At the transition-state theory on RPBE with r2SCAN+rVV10's prefactor level, a single Ag adatom on Al(110) (remark: the same calculation in r2SCAN+rVV10 missed its lab check on barriers; the prefactor is assumed, and may be tenfold off) shows a Γ_ex per path for adatom exchange with a surface atom at 25 °C of 1.6e+06 s⁻¹, a Γ_ex per path for adatom exchange with a surface atom at 100 °C of 2.8e+07 s⁻¹, a Γ_ex per path for adatom exchange with a surface atom at 250 °C of 7.2e+08 s⁻¹ and a Γ_ex per path for adatom exchange with a surface atom at 400 °C of 4.4e+09 s⁻¹.

At the transition-state theory on PBEsol level, a single Co adatom on Cu(111) with Mo in a quarter of its top layer (remark: not checked against measurements; a lower route may have been missed; functionals disagree on its spin; the added element's arrangement is assumed; the prefactor is assumed, and may be tenfold off) shows a Γ_ex per path for adatom exchange with a surface atom at 25 °C of 9.7 s⁻¹, a Γ_ex per path for adatom exchange with a surface atom at 100 °C of 1900 s⁻¹, a Γ_ex per path for adatom exchange with a surface atom at 250 °C of 800000 s⁻¹ and a Γ_ex per path for adatom exchange with a surface atom at 400 °C of 2.3e+07 s⁻¹.